First-principles data

Q: What does rev-vdW-DF2 give for CH2OH adsorbed on N-terminated ε-TaN(10-11)?
A: The minimum adsorbate–surface C–Ta distance is 2.34 Å, the minimum adsorbate–surface O–Ta distance is 2.15 Å, the C–H bond distance in the adsorbate is 1.09 Å, the C–O bond distance in the adsorbate is 1.49 Å and the O–H bond distance in the adsorbate is 0.98 Å.